- a-SiO2 surface at a coverage of 4.1 OH/nm², band of the Si-O stretch of OH bonded to Si (the lower in wavenumber of 2 such; one mode per cell) at the reacting site after the step O-H* + O-Hf(OH)3* → (O)2Hf(OH)2* + H2O (earlier: HfCl4 binds at O-H and loses Cl as HCl, then H2O replaces the grafted group's Cl with OH, releasing HCl (three times)), 1.5 nm² cell: rev-vdW-DF2 (remark: not checked against measurements; one small patch, and a learned potential made the glass; the product may have lower forms) infrared intensity (per cell, field normal to the surface) 28 km/mol
- Al3Ni2 [No. 164], P at a vacancy trap on the Ni sublattice, P next to 8 Al and 3 Ni: RPBE on rescaled r2SCAN geometries (remark: not checked against measurements) binding energy of interstitial P to the vacancy (positive if they attract, without zero-point energy) 0.92 eV, binding energy of interstitial P to the vacancy (positive if they attract, with zero-point energy from r2SCAN) 0.93 eV
- Hf0.5Zr0.5O2, polar orthorhombic phase (Pca21), (101) film at -3% biaxial strain, one quasi-random Hf16Zr16O64 cell, uniform polarization reversal with oxygen crossing the cation planes, through Pbcm: PBEsol (remark: the same calculation in r2SCAN+rVV10 missed its lab check; real films switch at far lower fields) intrinsic coercive field from the path's steepest slope (forward) 13.2 MV/cm, intrinsic coercive field from the path's steepest slope (backward) 13.4 MV/cm
- surface reaction Al(N(CH3)3)_ad → Al_ad + N(CH3)3_ad on the (111) facet of Pt: r2SCAN+rVV10//rev-vdW-DF2 (remark: this method puts whole depositions too far uphill) reaction energy (each species adsorbed separately) 0.63 eV
- amorphous In-Zn oxide (In:Zn = 1:1), Zn atom (bonded to 4 O; 3.65 Å from the defect) at an O vacancy holding one H (charge +1; as H on metal; the missing O was bonded to 1 In and 2 Zn; nearest metals Zn at 1.8 Å, In at 2.1 Å, Zn at 2.4 Å, Zn at 3.4 Å and Zn at 3.5 Å): r2SCAN (remark: such values missed their lab check; a learned potential made the glass; the structure isn't a minimum in HSE06) quadrupole coupling C_Q of ⁶⁷Zn -25.9 MHz, field-gradient asymmetry η 0.48
- bare Cu(111), one impact of a neutral 5 eV Cl atom, incident along the normal, on a line that passes 0.71 Å from Cu at the top and 1.90 Å from Cu at the top, slab at 0 K: r2SCAN molecular dynamics (remark: not checked against measurements; one trajectory, not a mean) relaxed depth of the Cl that stays (below the host's highest atom, negative above it) -1.9 Å, number of the slab's bonds left broken (between the atoms that remain, after relaxing) 0.00
- reaction Al(iPr-amd)I2* → Al(iPr-amd)I* + I* on Al/Cu-terminated η2-CuAl(001) (axes b < c < a), iPr-amd: N,N'-diisopropylacetamidinate: rev-vdW-DF2 (remark: this method missed its lab check; no saddle, as the path falls straight to the products) energy of the proposed path's top above the adsorbed reactant 0.02 eV, energy of the proposed path's top relative to the gas-phase reactant -1.97 eV
- pentatitanium trisilicide (Ti5Si3) [No. 193], Cl at a vacancy trap on the Ti sublattice, the lowest of the inequivalent Ti sites, Cl next to 5 Ti: r2SCAN Bader charge of Cl -0.96 e, Bader volume of Cl 18.4 Å³
- Si–N bond-breaking reaction of Si(NH2)F2-N(SiH3)2 (a cluster representing silicon nitride) with F⁻ and NH4⁺ in water, 3 further explicit waters, etchant at 1 mol/L, its parts already together, associative path: r2SCAN-D4/SMD//B3LYP-D4 (remark: this method missed its lab check) Gibbs energy of the reactant complex relative to the separated reactants (25 °C) 23.2 kJ/mol, Gibbs energy of the first intermediate relative to the separated reactants (adduct, 25 °C) -14.0 kJ/mol, Gibbs energy of the second transition state relative to the separated reactants (H transfer, 25 °C) -4.8 kJ/mol, Gibbs energy of the second intermediate relative to the separated reactants (adduct, 25 °C) -8.2 kJ/mol, Gibbs energy of the third transition state relative to the separated reactants (Si-O forms and H transfer, 25 °C) 7.1 kJ/mol, Gibbs energy of the third intermediate relative to the separated reactants (adduct, 25 °C) -48.9 kJ/mol
- m-hafnium oxide, nearest-neighbor Y(Hf)–H(i) pair, net spin 0 μB at charge 0 and 1 μB at charge -1: HSE06 (remark: one charge is never the lowest (negative U)) mass-weighted displacement ΔQ between the charge states (0/-1) 2.34 amu^½ Å, largest displacement of an atom between the charge states (0/-1) 0.19 Å
- the reaction CH3NC(CH3)(O)NCH3* → Me-amd* + O* on Co(0001), Me-amd: N,N'-dimethylacetamidinate: r2SCAN+rVV10//rev-vdW-DF2 (remark: not checked against measurements) reaction energy (each species adsorbed separately) -1.43 eV
- 4H-SiC [P63mc], Be on Si's site, 4H polytype, charge -1, spin 1/2, on the hexagonal site of Si, about Cs symmetry, nucleus: Si with 4 C at 1.86 to 1.90 Å, 1.86 Å from the atom with the most spin: HSE06 (remark: the isotropic part lacks core polarization) isotropic ²⁹Si hyperfine coupling a 25.3 MHz, axial ²⁹Si hyperfine coupling b (A∥ = a + 2b) 0.59 MHz
- zinc-blende gallium arsenide, C(i) center, charge 0, Cs but nearly C2v symmetry, local vibrational mode: the highest of 2, mainly a stretch of As-C: r2SCAN (remark: the ground state's spin is unsure) isotope shift of the harmonic wavenumber (¹³C in place of ¹²C at the defect's C) -27.2 cm-1
- zincite (zinc oxide), Br(O) center, charge +1, no free-carrier scattering, 1e20 defects/cm³, averaged over directions: r2SCAN + T-matrix and Boltzmann transport (remark: this method missed its lab check on dopants that give free carriers) lattice thermal conductivity at 300 K (with only the defect's mass change) 41.4 W/(m K)
- the gas-phase abstraction Rh(Me-amd)(CO)2 + O → Rh(CH3NC(CH2)NCH3)(CO)2 + OH, Me-amd: N,N'-dimethylacetamidinate: transition-state theory with Eckart tunneling on ωB97M-V//ωB97X-D3(BJ) (remark: not checked against measurements; overstated, as the saddle lies below the reactants) log10 of the rate constant in cm³ molecule⁻¹ s⁻¹ (100 °C, high-pressure limit) -10.6, log10 of the rate constant in cm³ molecule⁻¹ s⁻¹ (200 °C, high-pressure limit) -11.1, log10 of the rate constant in cm³ molecule⁻¹ s⁻¹ (300 °C, high-pressure limit) -11.5, log10 of the rate constant in cm³ molecule⁻¹ s⁻¹ (400 °C, high-pressure limit) -11.7
- an O vacancy near the interface of amorphous Al2O3 on β-Ga2O3(-201), 1.0 Å into the amorphous Al2O3 from interface 2: r2SCAN (remark: one site in one model; one charge is only metastable; the same calculation in HSE06 missed its lab check) transition level above valence band of β-Ga2O3 (+1/0) 3.23 eV